Calculated properties

InSc2Mg (Cmcm, no. 63) by optB88-vdW => DOS within ~0.4 eV of EF 0.835 states/eV per atom
SnRh2Y (I4/mmm, no. 139), aluminum-for-tin substitution, 1 of 8 replaced by OFR2 => DOS within ~0.4 eV of EF 0.443 states/eV per atom
FeRuSr4O8 (Cmmm, no. 65), neutral oxygen vacancy (next to 1 Ru), periodic cell with 28 atoms by DFT (LDA) => DOS within ~0.4 eV of EF 0.573 states/eV per atom, near-EF spin polarization -1.49 %, net spin magnetization integrated over the cell 10.18 μ_B, largest local spin magnetic moment μ_spin 3.199 μ_B
PtSSe (P3m1, no. 156) by DFT (LDA) => DOS within ~0.4 eV of EF 0.164 states/eV per atom
NbTaC2 (R3m, no. 160), neutral carbon vacancy (site 1 of 2), periodic cell with 28 atoms by hybrid DFT (HSE06) => DOS within ~0.4 eV of EF 0.197 states/eV per atom
Cu2CaO3 (Pmmn, no. 59) by SOGGA => DOS within ~0.4 eV of EF 0.283 states/eV per atom
Ru7Lu4Ge6 (Im-3m, no. 229), neutral ruthenium vacancy (4-fold site), periodic cell with 34 atoms by DFT (PBEsol) => DOS within ~0.4 eV of EF 0.752 states/eV per atom
Zn3MgCa2 (R-3m, no. 166), neutral calcium antisite on the magnesium site, periodic cell with 24 atoms by HSEsol => DOS within ~0.4 eV of EF 0.485 states/eV per atom
Sc4AsTe3 (Cmmm, no. 65), silicon-for-arsenic substitution, 1 of 4 replaced by DFT (PBEsol) => DOS within ~0.4 eV of EF 0.531 states/eV per atom
TiHf6N7 (R-3m, no. 166), selenium-for-nitrogen substitution (site 1 of 4), x_Se = 14.3% by DFT (PBEsol) => DOS within ~0.4 eV of EF 0.382 states/eV per atom
Al4TaSc (F-43m, no. 216), neutral tantalum vacancy, periodic cell with 24 atoms by hybrid DFT (HSE06) (remark: doubtful) => DOS within ~0.4 eV of EF 0.178 states/eV per atom
Pt2TaZr3Ge4 (Cm, no. 8) by vdW-DF3-opt2 => DOS within ~0.4 eV of EF 0.502 states/eV per atom
WOF3, tantalum-for-tungsten substitution in a sheet, 1 of 4 replaced by DFT (PBEsol) => DOS within ~0.4 eV of EF 0.397 states/eV per atom
Zr4N5 (C2/m, no. 12) by r²SCAN+SOC => DOS within ~0.4 eV of EF 0.202 states/eV per atom
MnFe2Co2Ni7 (P4/mmm), Al substituting for Fe, 1 in 8 by DFT (PBEsol) => DOS within ~0.4 eV of EF 0.971 states/eV per atom, near-EF spin polarization -20.05 %, net spin magnetization integrated over the cell 59.06 μ_B, largest local spin magnetic moment μ_spin 3.092 μ_B
cubic ZrN, rhenium-for-zirconium substitution, 1 of 16 replaced by DFT (r2SCAN) => DOS within ~0.4 eV of EF 0.337 states/eV per atom
Ga2Mo2C (P6_3/mmc, no. 194), tin-for-gallium substitution, 1 of 16 replaced by BEEF-vdW => DOS within ~0.4 eV of EF 0.436 states/eV per atom
LuPtAl (Pnma), neutral C interstitial, 24-atom cell by hybrid DFT (HSE06) => DOS within ~0.4 eV of EF 0.345 states/eV per atom
tetragonal Nb4N3 by MS-B86bl => DOS within ~0.4 eV of EF 0.392 states/eV per atom
Bi4Y5S (I4/m, no. 87), neutral sulfur antisite on the bismuth site, periodic cell with 30 atoms by hybrid DFT (HSE06) => DOS within ~0.4 eV of EF 0.267 states/eV per atom
PtCoGe2 (P2_1/m, no. 11) by HISS => DOS within ~0.4 eV of EF 0.122 states/eV per atom
perovskite TiLaO3 (Pnma, no. 62) by DFT (r2SCAN) => DOS within ~0.4 eV of EF 0.477 states/eV per atom
Ti5Te4 (I4/m, no. 87), platinum-for-titanium substitution (12-fold site), 1 of 15 replaced by DFT (PBEsol) => DOS within ~0.4 eV of EF 0.810 states/eV per atom
Ga4Mn (R-3m, no. 166), palladium-for-manganese substitution, 1 of 6 replaced by hybrid DFT (HSE06) => DOS within ~0.4 eV of EF 0.279 states/eV per atom, near-EF spin polarization 22.71 %, net spin magnetization integrated over the cell 2.049 μ_B, largest local spin magnetic moment μ_spin 2.813 μ_B